Computed values

Compound  Symmetry  System  Method  Remark  Result
MoPt2Cu  Pmmm  -  EAM (force field)  -  lowest ω_opt(Γ) (< 0 if imaginary) 71.39 1/cm
Ca3PI3  Pm  lattice fixed to that of Cd3PI3  B1WC  -  computed bandgap energy 1.97 eV
HfSnO4  Cmmm  at 9 GPa  HSE06  -  computed bandgap energy 4.48 eV
YGaF6  R-3  -  HLE17  -  average electron effective mass 0.79 m_e
La2OTe2  Ibam  lattice fixed to that of La2OSe2  HSE06  -  computed direct band gap 0.858 eV
SnZrCl6  R-3  uniaxial strain ∥ [0001]: -0.8%  LDA  without LO-TO splitting  top zone-centre optical mode 332 1/cm
B2NP  P3m1  -  GFN1-xTB (tight binding)  -  computed direct band gap 1.177 eV
KBa2BiO5  Immm  biaxially strained by -3% in the (010) plane  PBEsol  -  lowest ω_opt(Γ) (< 0 if imaginary) -52.77 1/cm; ⟨ε_∞⟩ 4.279; static refractive index n(0) averaged over directions 2.068
InGa3Te4I4  P1  -  HSE06+D3(BJ)  -  bulk modulus K 19 GPa
Lu6CoRhNi4  I4/mmm  -  PBEsol  -  mean density of states in a window of roughly ±0.4 eV centred on E_F 0.619 states/eV per atom; spin polarization P close to the Fermi level 0.98 %; shear modulus (VRH average) 45.46 GPa; VRH Young's modulus 120.0 GPa; Γ-point frequency of the computational cell's topmost phonon branch 157.3 1/cm; largest local magnetic moment (spin contribution) 0.412 μ_B
InBN2  I-42d  -  PBEsol  -  ε(0) 14.3
Au6LiAg  Cmmm  uniaxial strain ∥ [010]: +0.75%  r2SCAN  -  volume 17.0 A^3/atom
HfRh2Zn  P4/mmm  -  PBEsol  -  C33 288.7 GPa; C44 103.7 GPa; ħω_p (directional average) 2.952 eV; ω_p (basal plane) 2.865 eV; ħω_p,c 3.117 eV; ρ × λ (directional average) 36.41 10⁻¹⁶ Ω m²
Zr2AuAg  Pmmm  -  r2SCAN  -  volume 19.6 A^3/atom
RbScTe2  P63/mmc  biaxially strained by +0.8% in the (0001) plane  r2SCAN  -  ε(0) 14.0
BeAg2TiS4  I-42m  uniaxial strain ∥ [100]: -3%  PBEsol  without LO-TO splitting  top zone-centre optical mode 486 1/cm
YInF4  C2/c  -  r2SCAN  -  Y–neighbour distance averaged over the 6 closest atoms 2.182 Å
Y2CuGa3  Cm  -  LDA  -  mean density of states in a window of roughly ±0.2 eV centred on E_F 0.637 states/eV per atom
Pb2TiSiO6  P4/mmm  -  r2SCAN  -  computed bandgap energy 1.23 eV
AuAgCu2  P4/mmm  -  PET-OMAD-S (machine-learned potential)  -  shear modulus (VRH average) 40.06 GPa; VRH Young's modulus 109.9 GPa; C11 193.9 GPa; C12 106.0 GPa; C13 133.7 GPa; C33 154.6 GPa
4H-SnS2  P63mc  +1.5% shear strain between [1-100] and [11-20]  optB88-vdW  -  lowest ω_opt(Γ) (< 0 if imaginary) 30.90 1/cm
AgPtNiZn  I-4m2  -  LDA  -  mean density of states in a window of roughly ±0.2 eV centred on E_F 0.599 states/eV per atom; Fermi velocity averaged over the Fermi surface 5.003 10⁵ m/s
PbFCl-type zirconium oxide sulfide  -  -  LAK  -  computed bandgap energy 1.51 eV
Mg2Cd4S3Se3  P3m1  biaxially strained by -1% in the (0001) plane  r2SCAN0  -  computed bandgap energy 2.95 eV